{"compound": "SiO₂(101) (α-cristobalite, 4.9 single silanols/nm²)", "system": "band of the O-H stretch of OH bonded to Hf and Si (one mode per cell) at the reacting site after the step O-HfCl3* + O → O-HfOCl2* + Cl (earlier: HfCl4 binds at O-H and loses Cl as HCl), lateral cell size 1.6 nm²", "method": "r2SCAN+rVV10", "remark": "such values missed their lab check in r2SCAN+rVV10; the product may have lower forms", "harmonic normal-mode frequency [1/cm]": 3701, "anharmonic wavenumber estimated from a Morse potential [1/cm]": 3512, "harmonic wavenumber with deuterium substituted for hydrogen [1/cm]": 2694}